CoNi₂Pt₇ intermetallic in P2/m / r²SCAN (remark: the magnetic order is undecided) / magnetic moment 0.59 μ_B/atom
cesium bismuth sulfide Cs₃BiS₃ in P2₁3 / r2SCAN+rVV10 / magnetic moment 0.00 μ_B/atom
lanthanum lutetium molybdenum antimonide La₃Lu₃MoSb₂ in P-62m / GGA-PBEsol / volume per atom 28.1 Å³ per atom
magnesium zinc beryllium telluride Mg₃ZnBe₄Te₈ in P1 / r2SCAN+rVV10 / magnetic moment 0.00 μ_B/atom